## La16TbIr15O48 [P-1]
r2SCAN results
volume: 12.9 Å³/atom

## Cd3S2Cl2 [I2_13]
r²SCAN+rVV10 results
volume: 23.8 Å³/atom